First-principles data

Compound  System  Method  Remark  Result
amorphous phase of Ta<sub>2</sub>O<sub>5</sub>  reaction Ta-O + H2 → Ta-H + H-O of one molecule with one Ta-O bond, at one 1.95 Å bond picked as typical, with the attacked Ta bonded to 6 O, and the leaving O to 2 Ta at an angle of 145° to the bond, in the product  r2SCAN+rVV10  a learned potential made the glass; other bonds change too; reducing the cations instead may be far more favourable; the attacked bond doesn't fully break  Bader charge of the attacked Ta 2.91 e; Bader charge of the leaving O -1.28 e; Bader charge of the molecule's attacking H -0.41 e; Bader charge of the transferred H 0.67 e
amorphous phase of Ta<sub>3</sub>N<sub>5</sub>  reaction Ta-N + HF → Ta-F + H-N of one molecule with one Ta-N bond, at one 1.91 Å bond picked for a low product, with the attacked Ta bonded to 4 N, and the leaving N to 3 Ta at angles of 109° and 133° to the bond, before the molecule comes  r2SCAN+rVV10  a learned potential made the glass  Bader charge of the attacked Ta 2.43 e; Bader charge of the leaving N -1.47 e